Simulation summary

Within PBEsol, a neutral V_Pt center (site 2 of 2) in hexagonal Pt2Ni12Si7 (P-6, #174) (42 atoms per supercell) is found to have a N(E) within ~0.4 eV of EF of 0.469 states/eV per atom. A Mn_Pd center in cubic PdSe2 (sublattice concentration 1/8) was studied in MVS, where its N(E) within ~0.4 eV of EF equals 0.597 states/eV per atom. A neutral V_Au center (site 3 of 3) in tetragonal Au5Ag (P4/mmm, #123) (24 atoms per supercell) was studied in r²SCAN-L, where its N(E) within ~0.4 eV of EF equals 0.292 states/eV per atom. Within PBEsol, a Re_Pt center (10-fold site) in orthorhombic Pt3Ge2 (Cmcm, #63) (with 16.7% rhenium) is found to have a N(E) within ~0.4 eV of EF of 0.486 states/eV per atom. A Mn_V center (site 1 of 4) in trigonal TiV8Mo3 (P3m1, #156) (sublattice concentration 1/24) was studied in PBEsol, where its N(E) within ~0.4 eV of EF equals 0.810 states/eV per atom. An Au_Cu center in cubic MgCu4In (F-43m, #216) (sublattice concentration 1/16) was studied in PBEsol, where its N(E) within ~0.4 eV of EF equals 0.392 states/eV per atom. Within HSE06, a neutral Al vacancy in CaCu2AlS4 (I-42m) (32-atom cell) is found to have a N(E) within ~0.4 eV of EF of 0.355 states/eV per atom. A Pt_Cu center in cubic PdCu4Sb (F-43m, #216) (sublattice concentration 1/16) was studied in r²SCAN+rVV10, where its N(E) within ~0.4 eV of EF equals 0.411 states/eV per atom. Within PBEsol, Zr3TiSb2As2 (P3m1) is found to have a N(E) within ~0.4 eV of EF of 0.360 states/eV per atom. A neutral V_Hf center in cubic HfMnIr2 (Fm-3m, #225) (32 atoms per supercell) was studied in PBEsol, where its N(E) within ~0.4 eV of EF equals 0.533 states/eV per atom, its spin polarisation near the Fermi level equals 59.92 %, its net spin magnetisation per cell equals 37.02 Bohr magnetons and its max. atomic spin moment ms equals 3.860 Bohr magnetons. A neutral Mo-on-Ta antisite in Ta2NbMo3 (P4/mmm) (24-atom cell) was studied in HSE06, where its N(E) within ~0.4 eV of EF equals 0.583 states/eV per atom. Within BEEF-vdW, cubic perovskite BaNbO3 (Pm-3m) is found to have a N(E) within ~0.4 eV of EF of 0.262 states/eV per atom. Within GFN1-xTB (tight binding), Nb12Se3S (Fm-3) is found to have a N(E) within ~0.4 eV of EF of 2.415 states/eV per atom and an energy of mixing ΔE_mix (reference states: Nb3S and Nb3Se, both in space group Pm-3n) of -21.19 meV per atom. A neutral V_Fe center in tetragonal FeCo4Al3 (P4/mmm, #123) (32 atoms per supercell) was studied in TM, where its N(E) within ~0.4 eV of EF equals 0.501 states/eV per atom, its spin polarisation near the Fermi level equals -8.58 %, its net spin magnetisation per cell equals 14.53 Bohr magnetons and its max. atomic spin moment ms equals 2.799 Bohr magnetons. Within rev-vdW-DF2, monoclinic Sr2Pd2CuGe3 (Pm, #6) is found to have a N(E) within ~0.4 eV of EF of 0.542 states/eV per atom. A Zr_Nb center (3-fold site) in rhombohedral HfNb2WC3 (R3m, #160) (sublattice concentration 1/14) was studied in MS0, where its N(E) within ~0.4 eV of EF equals 0.363 states/eV per atom. Within PBEsol, monoclinic Ta15Sc2Nb13C15 (Cm, #8) (dopants far apart) is found to have a N(E) within ~0.4 eV of EF of 0.492 states/eV per atom. Within HSE06, a neutral V_B center (site 4 of 6) in orthorhombic Na3B20 (Cmmm, #65) (46 atoms per supercell) is found to have a N(E) within ~0.4 eV of EF of 0.049 states/eV per atom. Zn substituting for Pd (4-fold site) in La2Pd3IrSn4 (C222) (1 in 9) was studied in PBEsol, where its N(E) within ~0.4 eV of EF equals 0.558 states/eV per atom. A Pd_Ru center (site 1 of 4) in trigonal Ru4Rh3Co5 (P3m1, #156) (with 25% palladium) was studied in WC, where its N(E) within ~0.4 eV of EF equals 1.288 states/eV per atom, its spin polarisation near the Fermi level equals -2.71 %, its net spin magnetisation per cell equals 7.684 Bohr magnetons and its max. atomic spin moment ms equals 1.756 Bohr magnetons. Within PBEsol+SOC, orthorhombic Ti4Fe2As3 (Amm2, #38) is found to have a N(E) within ~0.4 eV of EF of 0.829 states/eV per atom, a max. atomic spin moment ms of 1.447 Bohr magnetons and a magnitude of the largest atomic orbital magnetic moment of 0.047 Bohr magnetons. triclinic Ba5Mg4In4 (P-1, #2) was studied in MGGAC, where its N(E) within ~0.4 eV of EF equals 0.754 states/eV per atom. monoclinic SrAgVTe3 (P2_1/m, #11) was studied in r²SCAN, where its N(E) within ~0.4 eV of EF equals 0.507 states/eV per atom, its spin polarisation near the Fermi level equals 75.54 % and its max. atomic spin moment ms equals 2.420 Bohr magnetons. orthorhombic HfRh6Al5 (Cmmm, #65) was studied in r²SCAN+SOC, where its N(E) within ~0.4 eV of EF equals 0.386 states/eV per atom.